DFT results

Task: estimate the r2SCAN+rVV10 result for the etch step (*Ge)(*Si)(*SiH)GeH + H2O(g) → (*Ge)(*SiH)GeH(OH) + *SiH (H2O breaking the Ge-Si back bond) on Si0.5Ge0.5(100)-(2×1), with one H on each dimer atom (at the Ge that starts bonded to H at 1.54, Si at 2.40, Si at 2.46 and Ge at 2.44 Å, whose 2.40 Å bond breaks, 1.22 nm² cell) (remark: its k-points omit Γ, so the gap may be too wide; one random arrangement of the alloy).
Answer: calculated gap of the thin slab with its surface states (before the step) 1.68 eV, calculated gap of the thin slab with its surface states (at the transition state) 1.40 eV and calculated gap of the thin slab with its surface states (with the products adsorbed) 1.75 eV

Task: estimate the ωB97M-V/C-PCM//B3LYP-D4 result for H2PO4⁻ attack on a Si(OSiH3)3-OSiH3 cluster representing SiO2 with Si–O bond rupture in aqueous medium (3 further explicit waters, etchant at 1 mol/L, associative path) (remark: this method missed its lab check).
Answer: Gibbs energy of the reactant complex relative to the separated reactants (25 °C) 34.7 kJ/mol, Gibbs energy of the first transition state relative to the separated reactants (Si-O forms, 25 °C) 53.3 kJ/mol, Gibbs energy of the intermediate relative to the separated reactants (adduct, 25 °C) 28.1 kJ/mol, Gibbs energy of the second transition state relative to the separated reactants (Si-O breaks and H transfer, 25 °C) 63.0 kJ/mol and Gibbs energy of the product complex relative to the separated reactants (25 °C) 20.5 kJ/mol

Task: estimate the r2SCAN ΔSCF on r2SCAN+rVV10 geometries result for a surface O atom (bonded to 2 Hf, and to Hf of the adsorbate; 0.7 Å below the adsorbate-free surface's top heavy atom; one of 2 alike) beside the adsorbed product of the step O-Hf(NMe2)3* + H2O → O-Hf(NMe2)2(OH)* + HNMe2 (earlier: Hf(NMe2)4 binds at O-H and loses NMe2 as HNMe2) on hydroxyl-covered monoclinic HfO2(001) with a bridging OH density of 7.6 × 10¹⁴ cm⁻² (coverage 0.95 per nm²) (remark: its lab check passed, but had no case like this; the product may have lower forms).
Answer: core-level O 1s binding energy (from the vacuum level of the adsorbate-free surface, calibrated to one measured line) 534.85 eV, core-level O 1s binding-energy shift (relative to the substrate's own line) -0.45 eV, initial-state part of the O 1s shift (relative to the substrate's own line) -0.50 eV and final-state (screening) part of the O 1s shift (relative to the substrate's own line) 0.05 eV

Task: estimate the PBEsol on HSE06 geometries result for B on C's site next to Ge on C's site in C in Fd-3m (charge 0, spin 1/2, about C3v symmetry, nucleus: C with 1 B at 1.54 Å and 3 C at 1.54 Å, 1.54 Å from the atom with the most spin, mean of 3 alike).
Answer: isotropic ¹³C hyperfine coupling a 0.06 MHz, axial ¹³C hyperfine coupling b (A∥ = a + 2b) 4.84 MHz and net spin on the atom (in its Voronoi cell) 0.036 electrons

Task: estimate the transition-state theory on RPBE//r2SCAN+rVV10 result for the reaction O-InMe2* + O3 → O-InMe(CH2-OOOH)* (oxidant's insertion; following O-H* + InMe3 → O-InMe2* + CH4; the grafted In is bonded to one O and one OH of the surface) on hydroxylated bixbyite In2O3(111) with 3.4×10¹⁴ cm⁻² bridging OH groups (1.78 nm² cell) (remark: not checked against measurements; a higher saddle may lie on the way; a lower path may exist; one determinant describes ozone poorly).
Answer: log10 of the rate of crossing the barrier in s⁻¹ (from the gas at 1 Torr, per free site, 100 °C) -8.4, log10 of the rate of crossing the barrier in s⁻¹ (from the gas at 1 Torr, per free site, 200 °C) -6.3, log10 of the rate of crossing the barrier in s⁻¹ (from the gas at 1 Torr, per free site, 300 °C) -4.9 and log10 of the rate of crossing the barrier in s⁻¹ (from the gas at 1 Torr, per free site, 400 °C) -3.9

Q: What does r2SCAN meta-GGA give for the 12 non-hydroxyl O atoms (those within 4 Å of the defect) at interstitial H (charge +1; as a hydroxyl; nearest metals Zn at 2.4 Å, Zn at 2.4 Å, Zn at 2.6 Å, In at 2.6 Å and In at 2.9 Å) in amorphous In-Zn mixed oxide with a molar In-to-Zn ratio of 1:3 (remark: not checked against measurements; a learned potential made the glass; without the cell's charged background, about 0.2 eV higher per unit of positive charge)?
A: The mean initial-state O 1s binding-energy shift (relative to the same atoms without the defect) is 0.11 eV.

Task: estimate the r2SCAN+rVV10 result for the band of the C-H stretch of CH2 bonded to C and three Ru (the lower in wavenumber of 2 such; one mode per cell) at the reacting site after the step ZnEt* → Zn* + Et* (earlier: ZnEt2 dissociates at its bond to Et) on pristine Ru(0001) slab (1.0 nm² cell) (remark: such values missed their lab check in r2SCAN+rVV10; the product may have lower forms).
Answer: harmonic wavenumber 2391 cm-1 and harmonic wavenumber with D in place of H 1738 cm-1

Task: estimate the r2SCAN+rVV10 result for the band of the antisymmetric N-C stretch of CH3 bonded to N (mixed with the rock of CH3 bonded to N; 3 modes per cell) at the reacting site after the step O-H* + Mo(NMe2)4 → O-Mo(NMe2)3* + HNMe2 on α-cristobalite SiO2(101) slab bearing 4.9 single silanols (≡Si-OH) per square nanometer of surface (1.6 nm² cell) (remark: such values missed their lab check in r2SCAN+rVV10; the product may have lower forms).
Answer: harmonic wavenumber of the band's lowest mode 1152 cm-1 and harmonic wavenumber of the band's highest mode 1176 cm-1

Q: What does HSE06 on HSE06+D3(BJ) geometries give for a Hf atom (bonded to 1 F at 1.91 Å and 6 O at 2.00 to 2.70 Å; bonded to the added F; 3.2 Å into the amorphous HfO2 from the interface) at an O dangling bond (backed by one Hf) with F in place of the O (charge 0; 1.5 Å into the amorphous HfO2 from the interface) in a stack of amorphous HfO2/monolayer WS2 stack (remark: one small model of the interface)?
A: The intrinsic-atomic-orbital (IAO) charge of Hf (ground state) is 1.64 e.

Task: estimate the rev-vdW-DF2 with HSE06 band edges result for Bi(Mo) in 3R-MoS2 (with the pure elements as reservoirs) (remark: not checked against measurements).
Answer: formation energy with Fermi level in mid gap 5.97 eV and most stable charge with Fermi level in mid gap -1 e

Q: What does LAK with a full core hole on r2SCAN geometries give for an O atom (neighbours Ga at 1.81 Å (which has 4 O), Ga at 1.86 Å (4 O), Zn at 1.99 Å (4 O)) in amorphous Ga-Zn mixed oxide with a molar Ga-to-Zn ratio of 2:1 (defect-free, quenched sample 6, 1 eV broadening, energy scale calibrated to ZnO's measured peak) (remark: not checked against measurements; a learned potential made the glass)?
A: The peak cross-section of the O K-edge absorption (1st of 2 peaks) is 1.34 Mb and the peak cross-section of the O K-edge absorption (2nd of 2 peaks) is 0.38 Mb.

Q: What does rev-vdW-DF2 give for the reaction CCHC* → CHC* + C* on Ir(211) precovered with 5.5 O per nm² (1.09 nm² cell) (remark: not checked against measurements)?
A: The reaction energy (each species adsorbed separately) is -0.51 eV.

Task: estimate the r2SCAN+rVV10 result for a wurtzite-phase Al0.86B0.14N(0001) layer between two rhodium (111) contacts held at the same potential (8 cation planes thick, ordered alloy with zigzag chains of the rarer cation, fcc Rh strained to fit the film, abrupt single-domain model) (remark: not checked against measurements).
Answer: out-of-plane electric field in the film (negative if it opposes the polarization) -5.3 MV/cm

Task: estimate the HSE06 hybrid DFT result for oxygen vacancy near the a-HfO2/a-Al2O3 interface (4.1 Å into the amorphous Al2O3 from interface 1, at a site bonded to 3 Al) (remark: one site in one model).
Answer: net spin moment (charge state +2) 0.00 μB and shortest distance across the vacancy, Al-Al (charge state +2) 3.35 Å

Task: estimate the HSE06 hybrid DFT result for Au(Si) in 4H-SiC (4H polytype, charge +1, spin 1, on the hexagonal site of Si, about Cs symmetry, nucleus: C with 3 Si at 1.87 to 1.90 Å and 1 Au at 2.09 Å, 3.45 Å from the atom with the most spin, mean of 2 alike) (remark: the ground state is unsure).
Answer: principal ¹³C hyperfine value (smallest in size) 0.48 MHz, principal ¹³C hyperfine value (middle in size) -4.18 MHz, principal ¹³C hyperfine value (largest in size) 19.2 MHz and core-polarization part of the isotropic ¹³C hyperfine coupling -8.84 MHz

Q: What does HSE06-D3(BJ) on r2SCAN+rVV10 geometries give for a bilayer of boron phosphide on WSSe (Se-W-S from the bottom) in AbA Cb stacking (sites lettered from the bottom, anions in capitals, strained to a common lattice) (remark: not checked against measurements; sensitive to the layer spacing, which this method didn't relax)?
A: The energy relative to AbA Ba stacking is -35.38 meV per unit cell.

Task: estimate the LAK on r2SCAN geometries result for a Zn atom (neighbours O at 1.94, 2.00 and 2.01 Å; H at 1.57 Å; nearest metal Zn at 2.85 Å; 1.57 Å from the defect) at an O vacancy with one H 3.6 Å away (charge -1; as H on metal; the missing O was bonded to 2 In and 2 Zn; the metals nearest to the vacant site are In at 1.8 Å, In at 2.1 Å, Zn at 2.3 Å, Zn at 2.4 Å and In at 3.5 Å) in amorphous In-Ga-Zn oxide (In:Ga:Zn = 1:1:4) (remark: such values missed their lab check; a learned potential made the glass; it may ionize in a larger cell; metals trap two of the electrons, and in HSE06 such forms are almost never as stable as charge +1).
Answer: quadrupole coupling C_Q of ⁶⁷Zn -22.4 MHz and field-gradient asymmetry η 0.14

Task: estimate the r2SCAN meta-GGA result for Zr on Nb's site in amorphous Ni60Nb40 (mean over sites) (remark: a learned potential made the glass).
Answer: Bader charge of Zr 1.40 e, Bader volume of Zr 13.8 Å³, magnetic moment of Zr 0 μB and distance from Zr to its nearest atom 2.62 Å

Q: What does rev-vdW-DF2 give for an ordered monolayer of the phosphonic acid C6H7O3P (R-PO(OH)2 → RPO3* + H2, R = phenyl) on pristine (111) facet of Al (3.63 molecules per nm², 1 per cell) (remark: this kind of calculation missed its lab check; such tilts were far too large)?
A: The tilt of the tails from the surface normal is 2 degrees.

Q: What does r2SCAN with HSE06 band edges give for Ce(Hf) in HfZrO4 in P-1 (an ordered alloy) (remark: less sure for a partly filled d or f shell; the host's gap may be too narrow; not checked against measurements)?
A: The transition level above valence band (0/-1) is 3.74 eV and the transition level below conduction band (0/-1) is 1.63 eV.

Task: estimate the LAK ΔSCF on r2SCAN geometries result for an O atom (neighbours Zn at 1.96 Å (which has 4 O), In at 2.10 Å (6 O), Zn at 2.14 Å (4 O), In at 2.20 Å (5 O)) in InGaZnO4 (amorphous, quench rate = 3 K/ps) (defect-free, quenched sample 6) (remark: not checked against measurements; a learned potential made the glass).
Answer: core-level O 1s binding-energy shift (relative to its element's mean in the defect-free film) -0.60 eV

Q: What does r2SCAN meta-GGA give for an O atom (bonded to 2 In and 1 Ga; 3.28 Å from the defect) at an O vacancy holding one H (charge +1; as H on metal; the missing O was bonded to 1 In and 2 Ga; nearest metals Ga at 1.9 Å, In at 2.2 Å, Ga at 2.4 Å, Ga at 2.9 Å and Ga at 3.5 Å) in amorphous In-Ga oxide (In:Ga = 1:1) (remark: not checked against measurements; a learned potential made the glass; without the cell's charged background, about 0.2 eV higher per unit of positive charge; with the core hole its sign may differ)?
A: The initial-state O 1s binding-energy shift (relative to its element's mean in the defect-free film) is -0.27 eV and the initial-state O 1s binding-energy shift (relative to the same atom without the defect) is 0.14 eV.

Q: What does RPBE//r2SCAN+rVV10 give for the reaction 1/2 S2(g) → S(surface) on S/W(110) with 4.7 S atoms nm⁻² adsorbed on the originally clean surface (0.85 nm² cell) (remark: r2SCAN+rVV10 missed its lab check)?
A: The mean reaction energy (from zero up to this coverage) is -3.34 eV and the mean reaction energy (from 3.5 per nm² up to this coverage) is -3.01 eV.

Q: What does PBE0-D3(BJ)/SMD//B3LYP-D4 give for the aqueous cleavage of the Si-O bond of Si(OSiH3)F2-OSiH3 (a cluster model of SiO2) by OH⁻ (no further explicit waters, etchant at 1 mol/L, associative path) (remark: this method missed its lab check; with so few waters the barrier may be far off)?
A: The Gibbs energy barrier at 25 °C (largest rise from the reactants or any minimum reached first) is 67.6 kJ/mol and the log10 of the Eyring rate per bond in s⁻¹ (25 °C, 1 mol/L of etchant) is 1.0.

Q: What does r2SCAN+rVV10 give for an N atom (in NH2; bonded to 2 H, and to 2 Cu of the surface; one of 2 alike) of the adsorbed product of the step N2H4 → NH2* + NH2* (N2H4 dissociates at its N-N bond) on pristine copper (100) substrate (coverage 0.99 per nm²) (remark: the product may have lower forms)?
A: The bond length N-H is 1.01 Å, the bond length N-Cu (to the surface) is 1.94 Å and the height above the adsorbate-free surface's top heavy atom is 1.6 Å.

Task: estimate the r2SCAN molecular dynamics result for one impact of a neutral 5 eV Cl atom on Si(100)-(2×1), with one Cl on each dimer atom (incident along the normal, on a line that passes 1.91 Å from Si 1.2 Å below the top and 0.14 Å from Si 2.5 Å below the top, slab at 0 K) (remark: one trajectory, not a mean).
Answer: greatest depth of the Cl (below the host's highest atom, negative above it) 1.48 Å, closest approach of the projectile to any Cl atom 2.62 Å, closest approach of the projectile to any Si atom 1.94 Å, greatest recoil energy of any of the slab's Si atoms 0.77 eV and greatest recoil energy of any of the slab's Cl atoms 0.23 eV

Task: estimate the r2SCAN meta-GGA result for a Zn atom (bonded to 5 O; 2.70 Å from the defect) at an O vacancy holding one H (charge +1; as H on metal; the missing O was bonded to 2 In, 1 Ga and 1 Zn; nearest metals Ga at 1.7 Å, In at 2.2 Å, In at 2.3 Å, Zn at 2.7 Å and Ga at 3.2 Å) in amorphous indium gallium zinc oxide with an atomic ratio of In:Ga:Zn = 3:1:1 (remark: not checked against measurements; a learned potential made the glass; includes a lasting rearrangement of the glass; without the cell's charged background, about 0.2 eV higher per unit of positive charge; with the core hole its sign may differ).
Answer: initial-state Zn 1s binding-energy shift (relative to its element's mean in the defect-free film) 0.46 eV and initial-state Zn 1s binding-energy shift (relative to the same atom without the defect) 0.17 eV

Task: estimate the BEEF-vdW on rev-vdW-DF2 geometries result for an ordered monolayer of the sulfonic acid C8H18O3S (R-SO3H → RSO3* + ½ H2, R = octyl) on pristine NiAl(110) (remark: this kind of calculation missed its lab check).
Answer: packing density with the lowest energy per molecule (out of 3.46 and 4.33) 3.46 molecules/nm²

Q: What does r2SCAN meta-GGA give for As at the coincidence-site interface joining Mo(001) to TiN(001) (one solute atom per 0.79 nm², matched at 8:9 surface cells, rotated by 45°, TiN strained by -0.7% and -0.7%) (remark: not checked against measurements; an idealized interface, with no sites tried inside the TiN)?
A: The free-surface segregation energy from a substitutional site in bulk Mo (negative if bound) (solute on the TiN fracture surface) is -0.42 eV.

Task: estimate the r2SCAN meta-GGA result for a Zn atom (bonded to 4 O; 3.53 Å from the defect) at interstitial H (charge -1; as H on metal; nearest metals In at 1.9 Å, In at 2.0 Å, In at 3.0 Å, Zn at 3.5 Å and Zn at 3.6 Å) in amorphous In-Ga-Zn oxide (In:Ga:Zn = 2:1:3) (remark: such values missed their lab check; a learned potential made the glass; usually not the lowest form at this charge; includes a lasting rearrangement of the glass).
Answer: quadrupole coupling C_Q of ⁶⁷Zn 27.5 MHz and field-gradient asymmetry η 0.53

Q: What does r2SCAN meta-GGA give for Si(Mg) in MgAl2O4 spinel in Fd-3m (remark: this charge state isn't settled)?
A: The distance from the Si atom to its nearest neighbour, O (charge +2) is 1.67 Å, the displacement of the Si atom from the lattice site (charge +2) is 0.00 Å, the distance from the Si atom to its nearest neighbour, O (charge +1) is 1.79 Å, the displacement of the Si atom from the lattice site (charge +1) is 0.24 Å, the distance from the Si atom to its nearest neighbour, O (charge 0) is 1.78 Å and the displacement of the Si atom from the lattice site (charge 0) is 0.90 Å.

Task: estimate the optB86b-vdW on r2SCAN geometries result for Li dissolved in Mo2C in Pbcn (rich limits set by the pure elements or spontaneous vacancies, ignoring other compounds) (remark: not checked against measurements).
Answer: equilibrium activation energy of diffusion as an interstitial, from its most stable site (Mo-rich) 3.58 eV and equilibrium activation energy of diffusion as an interstitial, from its most stable site (C-rich) 3.86 eV